In experiments on SiC (phase not stated), the mean surface energy is 2.8 J/m² (ceramic). Calculations on the (100) SiC surface (space group C2/m, no. 12) (film thickness 19.9 Å) with r2SCAN yield a surface energy γ of 1.41 J/m2.
With LDA, we obtain for the (100) YSc5N6 surface (space group C2/m, no. 12) (film thickness 14.3 Å) an average nearest-neighbor distance of 2.133 Å, a film thickness t from the outermost nuclear positions of 12.80 Å and a shortest interatomic distance of 1.978 Å.
Calculations on a neutral F interstitial in LiLa4CuO8 (space group Cmmm) (28-atom cell, from the pure elements) with LDA yield a defect formation energy of -1.54 eV.
With PET-OMat-S (machine-learned potential), we obtain for Pt6AgAu5 (space group I4mm, no. 107) a cell volume per atom of 16.7 Å³/atom.